V8Cd (I4/mmm) by r²SCAN => density of states within about 0.2 eV of the Fermi energy 1.232 states/eV per atom
MoCr₂Ge (Ama2), 6 GPa by GGA-PBEsol => density of states within about 0.2 eV of the Fermi energy 0.689 states/eV per atom